formula  space group  case  theory  remark  substitution energy [eV]
clinopyroxene MgGeO3  C2/c  B substituting for Ge, 1 in 8  PBEsol+D3  doubtful: it includes the strain energy of another functional's geometry  0.15
Hg2SeTe  R3m  Ag substituting for Hg (next to 4 Te), 1 in 16  DFT (LDA)  doubtful: it includes the strain energy of another functional's geometry  0.37
Sn3Si5  Pm  Al substituting for Sn (site 1 of 3), 1 in 12  DFT-HSE06  doubtful: it includes the strain energy of another functional's geometry  0.42
Ag2TeSe4  Pbam  Ta substituting for Te, 1 in 4  DFT-PBEsol  -  -2.19
HfZr3C4  R-3m  N substituting for C (next to 6 Zr), 1 in 16  DFT-r2SCAN  -  -2.27
tetragonal TiMnCu4In2  P4/mmm, #123  point defect Hf_Ti, sublattice concentration 1/4  MACE-MPA-0 (machine-learned potential)  -  -0.08
monoclinic Mg2Sn2GeO8  C2/m, #12  point defect Sb_Sn, sublattice concentration 1/4  AM05  doubtful: it includes the strain energy of another functional's geometry  1.78
K2Mg3SiP4  C2  Sb substituting for Mg (site 1 of 3), 1 in 9  DFT-HSE06  -  3.91
tetragonal Ru2Al3  I4/mmm, #139  point defect Ag_Ru, sublattice concentration 1/10  r²SCAN+rVV10  -  1.73
purple plague (AuAl2)  Fm-3m  Ag substituting for Au, 1 in 8  vdW-DF-C09  doubtful: it includes the strain energy of another functional's geometry  1.22
GaAl3As4  P3m1  Pb substituting for Al (site 2 of 3), 1 in 12  SG4  -  1.87
tetragonal Mg2ZrFeRh4  P4/mmm, #123  point defect Ca_Mg (site 2 of 2), sublattice concentration 1/8  DFT-r2SCAN  -  1.41
GeSi3C  R3m  Co substituting for Si (site 3 of 6), 1 in 18  DFT-PBEsol  doubtful: it relaxed to a cell whose proportions differ from the given one's by over 8%  -0.73
rocksalt cadmium monosulfide  -  point defect Sc_Cd, sublattice concentration 1/16  optPBE-vdW  doubtful  -3.24
orthorhombic Mg3Zr2Ga3  Pmmm, #47  point defect Cd_Mg (site 1 of 3), sublattice concentration 1/12  DFT-HSE06  -  -0.12
gamma-GaSe  R3m  Mo substituting for Se (site 2 of 2), 1 in 14  DFT (LDA)  doubtful: it includes the strain energy of another functional's geometry  5.25
monoclinic ZrNi12  C2/m, #12  point defect Au_Ni (12-fold site), sublattice concentration 1/24  MACE-MPA-0 (machine-learned potential)  -  0.56
orthorhombic Y5Pt2Ag  Fmmm, #69  point defect Al_Pt, sublattice concentration 1/8  DFT-r2SCAN  -  2.31
tetragonal K2NaNbO4  I-4, #82  point defect Sr_K (site 2 of 2), sublattice concentration 1/10  optB88-vdW  doubtful: it includes the strain energy of another functional's geometry  0.12
trigonal niobium(II) sulfide  P3m1, #156  point defect Ce_Nb, sublattice concentration 1/18  DFT-PBEsol  -  -0.18
tetragonal ordered BaIrSn0.5Si0.5  P4mm, #99  point defect Ge_Sn, sublattice concentration 1/4  DFT (LDA)  doubtful: it includes the strain energy of another functional's geometry  -0.40
anti-ReO3 tricopper nitride  -  point defect Mg_Cu, sublattice concentration 1/24  r²SCAN+SOC  doubtful: it includes the strain energy of another functional's geometry  -0.59
chalcopyrite zinc germanium diphosphide  -  point defect Pd_Zn, sublattice concentration 1/8  r²SCAN+SOC  doubtful  1.07
orthorhombic CoNi3Cu2Al6  Amm2, #38  point defect Ga_Al (next to 6 Al, 2 Cu and 6 Ni), sublattice concentration 1/12  DFT-r2SCAN  -  0.59
Cd2Si2PAs3  C2  Ge substituting for P, 1 in 4  r²SCAN+rVV10  -  1.52
tetragonal ordered Ag3Ga0.5Al0.5  P4/mmm, #123  point defect Cd_Ag (next to 8 Ag and 4 Ga), sublattice concentration 1/24  MS1  doubtful: it includes the strain energy of another functional's geometry  0.05
rhombohedral Cu3NbS3Se  R3m, #160  point defect P_Se, sublattice concentration 1/4  OFR2  doubtful: it includes the strain energy of another functional's geometry  1.60
triclinic Ga5Al2Sb7  P1, #1  point defect Pb_Ga (site 1 of 3), sublattice concentration 1/10  DFT-HSE06  -  1.46
trigonal MgPb2Se3  P-3m1, #164  point defect Bi_Se (next to 6 Pb), sublattice concentration 1/12  LAK  doubtful: it includes the strain energy of another functional's geometry  2.85
fluorite-type PtSn2  -  point defect W_Pt, sublattice concentration 1/8  DFT-PBEsol  doubtful  3.16
hexagonal Nb3Te4  P63/m, #176  point defect Mo_Nb, sublattice concentration 1/12  DFT-r2SCAN  -  0.85
TaNbSi2P2  P4mm  C substituting for P (next to 4 Nb, 4 P and 1 Ta), 1 in 16  PET-MAD-S 1.6 (machine-learned potential)  -  3.18